Simulation summary

Formula & Case & Theory & Remark & Oxygen-17 quadrupolar coupling C_Q [MHz] \\
\hline
InGaZnO$_{4}$ in a low-density amorphous state at 4.75 g/cm³ & O atom (bonded to 2 In and 1 Ga; 3.40 Å from the defect) at an O vacancy (charge 0; the missing O was bonded to 3 In; nearest metals In at 1.7 Å, In at 1.9 Å, In at 2.0 Å, Zn at 3.1 Å and Zn at 3.4 Å) & LAK on r²SCAN geometries & such values missed their lab check; a learned potential made the glass & 3.02 \\